DFT results

## Cu2IrNi in P4mm, tetragonal
SevenNet-l3i5 (machine-learned potential) results
bulk modulus B: 148 GPa

## BaSrHfTiO6 in P4/nmm
r2SCAN results
bulk modulus B: 176 GPa

## ordered Sc0.5Ga0.5N in P4/mmm, tetragonal, keeping the ScAlN2 lattice
PET-OMAD-S (machine-learned potential) results
bulk modulus B: 231 GPa

## cubic SrMoO3 in Pm-3m
r2SCAN results
bulk modulus B: 200 GPa

## F2SZr in P4/mmm, tetragonal
AM05 results
bulk modulus B: 89 GPa

## C2CrMoW in R3m, rhombohedral
PET-OMat-S (machine-learned potential) results
bulk modulus B: 275 GPa

## Cr2N2TaW in P4mm, tetragonal
PET-OMat-S (machine-learned potential) results
bulk modulus B: 305 GPa

## 2H-tungsten(IV) selenide
rev-vdW-DF2 results
bulk modulus B: 51 GPa
lab value: bulk modulus = 72 GPa

## AlB4Sb5 in R3m, rhombohedral
PET-MAD-S 1.6 (machine-learned potential) results
bulk modulus B: 86 GPa

## AlAs3Ga2 in I-4m2, tetragonal
PET-OMAD-S (machine-learned potential) results
bulk modulus B: 65 GPa

## Ga3P2As in Imm2, on the lattice of In3P2As
MACE-MPA-0 (machine-learned potential) results
bulk modulus B: 18 GPa

## MgO2Sn in I4mm, tetragonal
PBE+D3(BJ) results
bulk modulus B: 68 GPa

## C2NbTl in P63mc, hexagonal
PBE results
bulk modulus B: 102 GPa

## BaO6SnSrZr in P42/mmc, tetragonal
rigid-ion Morse (force field) results
bulk modulus B: 166 GPa

## WO3 in P4/nmm
r2SCAN results
bulk modulus B: 165 GPa
lab value: WO3 (P21/c): bulk modulus = 27 GPa

## ordered Sn0.5Si0.5O2 in F-43m, cubic
AM05 results
bulk modulus B: 101 GPa